{"compound": "amorphous HfO2 with 6.7 OH/nm²", "system": "reaction HfCl4 → HfCl3* + Cl* at a full inhibitor layer of 1-hexyne (bound by BuCCH + OH* → C6H9* + H2O; 5.0 per nm²), less one molecule per cell,, lateral cell area: 1.19 nm²", "method": "r²SCAN+rVV10", "remark": "one patch of a glass that a learned potential made", "Bader charge of the reacting O atom at the transition state [e]": -1.33, "Bader charge of the reacting Cl atom at the transition state [e]": -0.73}